An O atom (bonded to 1 In and 3 Zn; 2.90 Å from the defect) at an O vacancy holding one H (charge -1; as H on metal; the missing O was bonded to 3 In and 2 Zn; nearest metals In at 1.8 Å, Zn at 2.1 Å, In at 2.3 Å, In at 2.8 Å and Zn at 2.9 Å) in a-In-Zn-O (cation ratio In:Zn = 1:2) was studied in LAK on r²SCAN geometries (remark: such values missed their lab check; a learned potential made the glass; it may ionize in a larger cell; metals trap two of the electrons, and in HSE06 such forms are almost never as stable as charge +1), where its ¹⁷O QCC (C_Q) equals -3.00 MHz.

Within r²SCAN-D4/SMD//B3LYP-D4, the GeH(OH)2-SiH3 + OH⁻ + N(CH3)4⁺ reaction (aqueous, Ge-Si cleavage, SiGe cluster model) (associative reaction path, 1 M etchant as a preformed complex, 3 added explicit waters) (remark: this method missed its lab check) is found to have a Gibbs energy change ΔG for forming the prereaction complex from the separated reactants at 25 °C of -3.9 kJ mol⁻¹, a first transition-state Gibbs energy referenced to infinitely separated reactants (germanium–oxygen bond formation and 2 hydrogen transfers, 25 °C) of 22.6 kJ mol⁻¹, a ΔG for forming the first intermediate, an adduct, from the separate reactants at 25 °C of 8.3 kJ mol⁻¹, a free energy of the second transition state (Ge–Si bond breaking) relative to the isolated reactants at 25 °C of 74.3 kJ mol⁻¹, a ΔG of the second intermediate vs. separated reactants (bond broken, new group bound to the center, 25 °C) of 66.3 kJ mol⁻¹ and a Gibbs energy ΔG of transition state 3 (hydrogen transfer step) with respect to infinitely separated reactants at 25 °C of 59.1 kJ mol⁻¹.

Within rev-vdW-DF2, N/IrAl(110) with Al/Ir termination, N present as an atomic layer (θ_N = 5.9 atoms/nm²) (remark: this method missed its lab check on pure metals; the layer reconstructs the surface, and other reconstructions may be lower; metastable, as a structure with two adatoms bonded lies lower) is found to have a mean adsorption energy per N atom, N taken from gaseous NH3 minus 3/2 H2, negative if exothermic of 1.21 eV.

Ir(Si) in alpha-quartz silica (P3_221, no. 154) (charge -1, spin 1, about C2 symmetry, nucleus: Ir with 4 O at 1.94 to 1.95 Å, part of the defect and with the most spin) was studied in hybrid DFT (HSE06) (remark: transition-metal guests' couplings missed their lab check; much of the isotropic part may be the PAW potential's error; the PAW potential made test molecules' isotropic parts too large; the orbital term is left out, and may be large; the isotropic part lacks core polarization; in a test radical the isotropic part was over 25% off the all-electron value), where its smallest-magnitude principal value of the ¹⁹³Ir hyperfine tensor equals -54.2 MHz, its intermediate-magnitude principal component of the Ir-193 HFC tensor equals -69.9 MHz and its largest-magnitude principal component of the Ir-193 HFC tensor equals -82.4 MHz.

a Ta adatom on bare MgO(100) was studied in HSE06+D3(BJ)//r²SCAN+rVV10 (remark: the same calculation in r2SCAN+rVV10 missed its lab check on metal adatoms; functionals disagree on its spin), where its energy of adsorption from the free atom (negative for stable adsorption) equals -2.092 eV.

C on O's site next to Zn on Al's site in α-Al2O3 (R-3c) (charge -1, spin 1, about C1 symmetry, nucleus: Al with 5 O at 1.86 to 1.97 Å and 1 C at 2.07 Å, 2.07 Å from the atom with the most spin) was studied in hybrid DFT (HSE06), where its quadrupole coupling constant CQ(²⁷Al) equals -3.63 MHz, its EFG asymmetry parameter η equals 0.55, its site spin magnetisation (Voronoi-cell integration) equals 0.060 electrons, its PAW-sphere s spin population of the atom equals 0.009 electrons, its PAW-sphere p spin population of the atom equals 0.020 electrons and its d-orbital spin population in the atom's PAW sphere equals 0.013 electrons.

An O atom (bonded to 1 In, 1 Ga and 2 Zn at 1.86 to 2.32 Å) in amorphous indium gallium zinc oxide with an atomic ratio of In:Ga:Zn = 1:1:2 (undefected host, quenched structure no. 8) was studied in LAK on r²SCAN geometries (remark: such values missed their lab check; a learned potential made the glass), where its ¹⁷O QCC (C_Q) equals 3.71 MHz.

Within DFT (r2SCAN), the Σ3 (112)[1-10] symmetric tilt grain boundary in L1₂ Al3Sc with Ti at the Al site (areal solute density 0.61 atoms/nm²) (remark: not checked against measurements) is found to have a segregation energy at the most favourable site relative to the corresponding bulk Al3Sc site, negative if bound of -1.25 eV.

the entrance-channel complex of the protolysis HfCl4(g) + CH3C(O)OH(g) → Hf(CH3C(O)O)Cl3(g) + HCl(g) (total electron spin 0) was studied in ωB97M-V//ωB97X-D3(BJ) (remark: not checked against measurements), where its 298 K enthalpy referenced to the isolated reactants equals -90.4 kJ mol⁻¹.

Within DFT (r2SCAN), Ti(Hf) in ordered Hf0.5Zr0.5O2 (Pc, no. 7) (M_tot = 1 μ_B at q = -1, M_tot = 2 μ_B at q = -2) (remark: such energies were too low in their lab check) is found to have a vertical optical ionization energy, electron to the conduction band, initial charge state -2 of 0.96 eV.

Within ωB97M-V/SMD//B3LYP-D4, the wet-etch step in which aqueous F⁻ breaks the Ge-Si bond of the SiGe cluster model GeH2F-SiH3 (with 3 extra water molecules treated explicitly, 1 mol L⁻¹ etchant, direct pathway involving no adduct) (remark: this method missed its lab check; ωB97M-V's barriers for Ge and SiGe are far above those from measured etch rates) is found to have a Gibbs free energy barrier at 25 °C (largest rise from the reactants or any preceding minimum) of 144.5 kJ mol⁻¹, a log10 of the Eyring rate constant per bond (s⁻¹) at 25 °C and 1 M etchant of -12.5 and a common logarithm of the per-bond second-order rate constant k2 in L mol⁻¹ s⁻¹ (Eyring theory, 25 °C, infinite dilution) of -12.5.

An ordered monolayer of the amine C6H7N (R-NH2 → RNH2*, R = phenyl) on bare θ-TaN(0001), ending in Ta (4.48 molecules per nm², 2 per cell) was studied in rev-vdW-DF2 (remark: not checked against measurements; the uncoated surface has a lower, rebuilt form; a ring has leant over, and binds through its carbons), where its SAM formation energy per molecule vs the unfunctionalized surface and gas-phase precursor (negative if exothermic) equals -2.25 eV and its areal reaction energy ΔE/A (uncoated surface and gas as reference, ΔE < 0 favorable) equals -10.1 eV/nm².

The Al(Hf)–V(O) pair in baddeleyite-type hafnium oxide (4-coordinate O site, mean O–Hf bond length 2.20 Å, spin-only moments 1 μB (charge 0) and 0 μB (charge -1), charge 0 in a higher-lying local minimum) was studied in DD-r²SCAN (remark: the host also self-traps holes; such values missed their lab check), where its free-to-bound emission linewidth at 0 K (hole capture in charge state -1) equals 0.50 eV.

the aqueous conversion of [Bi(NO3)(OH)(H2O)5]⁺ (pentagonal bipyramidal, singlet, ligand bound by 1 O) to [Bi(NO3)(OH)(H2O)4]⁺ (pentagonal pyramidal, singlet, ligand bound by 1 O) (balanced by liquid water; ligand, in any protonation state: nitrate) was studied in ωB97M-V/SMD//B3LYP-D4 with 12 explicit outer waters and a learned potential's vibrations (remark: not checked against measurements; unsure by about 10 kJ/mol; a species may have a lower form), where its ΔG° at 25 °C equals 3.0 kJ mol⁻¹.

Within rev-vdW-DF2, one H atom in Pd(111) (substitutional site, top surface layer) (H displaced to one side of the vacant site, energy includes forming the vacancy) is found to have a vertical position of H above the clean surface's outermost atoms of 0.58 Å, an off-center displacement of H of 1.66 Å, a H–Pd nearest-neighbour distance of 1.71 Å, an atoms-in-molecules (AIM) charge of hydrogen of -0.05 e and a maximum host-atom displacement Δr_max of 0.06 Å.

Within harmonic transition-state theory on optB88-vdW//rev-vdW-DF2, the dissociation of adsorbed Ru(chd)(CO) into adsorbed Ru(CO) and adsorbed chd on Ru(0001) (chd: 1,3-cyclohexadiene) (remark: the same calculation in rev-vdW-DF2 missed its lab check on barriers; an adsorbate's ring lies on the surface, and has nearly left its metal; close to its periodic image, so may depend on the cell's size; DFT didn't follow the whole path) is found to have a lg(k_fwd/s⁻¹) at 200 °C of 4.8, a lg(k_fwd/s⁻¹) at 300 °C of 6.2 and a lg(k_fwd/s⁻¹) at 400 °C of 7.2.